* Pb(C$_{2}$H$_{4}$NO$_{2}$)(H$_{2}$O)$_{3}$+ + C$_{2}$H$_{4}$NO$_{2}$- = Pb(C$_{2}$H$_{4}$NO$_{2}$)$_{2}$ + 3 H$_{2}$O (in aqueous solution), ligand, in any protonation state: glycinate: ωB97M-V/SMD//B3LYP-D4 with 12 explicit outer waters plus a DLPNO-CCSD(T) correction found without them (remark: the same calculation in ωB97M-V/SMD missed its lab check; the method's mean absolute error on like measurements is 2.3 log units) log stability constant (log₁₀ K) at 25 °C 3.8
* TaC in Fm-3m, Cd on C's site: DFT (r2SCAN) partial charge on cadmium from Bader analysis -0.62 e, local magnetic moment on Cd 0 μ_B, defect relaxation volume 16.3 Å3, d$_{min}$(Cd-Ta) 2.51 Å, d$_{min}$(Cd-C) 3.16 Å
* amorphous indium gallium oxide with an atomic In:Ga ratio of 1:2, hydroxyl's O at interstitial H (charge -1; with two electrons trapped on metals): LAK on r²SCAN geometries (remark: such values missed their lab check; a learned potential made the glass; some sites may ionize in a larger cell; some sites aren't minima in HSE06; most sites include a lasting rearrangement of the glass; most sites are probably less stable than at charge +1) mean absolute ¹⁷O NQCC (C_Q) of 33 oxygen sites 5.83 MHz, minimum magnitude of the ¹⁷O quadrupolar coupling constant C_Q over 33 sites 2.79 MHz, highest absolute value of C_Q(¹⁷O) across 33 sites 7.11 MHz, 1σ spread in the magnitude of C_Q(¹⁷O) across 33 sites 1.07 MHz, mean abs(C_Q) of ¹⁷O over 6 sites coordinated by 2 Ga 6.42 MHz, mean abs(C_Q) of ¹⁷O over 4 sites coordinated by 2 In 6.12 MHz
* zinc-blende GeSi, Ir-for-Ge substitution, ordered cell, neutral defect with 1 unpaired spin, defect density 1e20 cm⁻³: HSE06 (partly with r²SCAN force constants) + T-matrix and Boltzmann transport (remark: the same calculation in r2SCAN missed its lab check; leaves out scattering by the defect's spin or reorientation; from a small supercell, whose images affect the defect strongly; the real, disordered material conducts heat much less well) lattice thermal conductivity at 300 K with defect scattering from the mass difference only 49.8 W/mK, lattice thermal conductivity at 300 K with defect scattering from force-constant changes only 36.8 W/mK
* zinc-blende ZnS in No. 216, O in an interstitial position: DFT (r2SCAN) r$_{min}$(O–S), charge state q = +1 1.59 Å
* HfSiO$_{4}$ in No. 141, Al-for-Si substitution next to a Ti-for-Hf substitution, charge 0, spin 1/2, about Cs symmetry, nucleus: Al with 4 O at 1.70 to 1.83 Å, part of the defect, 1.83 Å from the atom with the most spin: r²SCAN on HSE06 geometries (remark: the sign means little, as η is near 1) e²qQ/h of ²⁷Al 11.9 MHz
* first intermediate in the aqueous cleavage of the Si-N bond of Si(OSiH3)(NH2)2-NHSiH3 (a cluster model of silicon oxynitride) by H3PO4 with H3O⁺, 3 further explicit waters, etchant at 1 mol/L, its parts already together, associative path; at this point: adduct: ωB97M-V/SMD//B3LYP-D4 Wiberg bond index of the Si–N bond to the leaving group 0.78, q$_{IAO}$(central Si) 1.80 e, charge of the departing N atom in the intrinsic atomic orbital basis -1.17 e
* reaction Ru(Me-amd)2(CO)2* → Ru(Me-amd)(CO)2* + Me-amd* on Ru(0001) precovered with 13.2 Al per nm², 1.59 nm² cell, Me-amd: N,N'-dimethylacetamidinate: RPBE//rev-vdW-DF2 (remark: the surface itself rearranges; the search may have missed a lower arrangement of the layer; the clean surface was searched harder than the layer; DFT didn't follow the whole path; it binds differently on the clean surface) ΔE$_{a}$,app (covered − clean), with gas-phase reference states 1.43 eV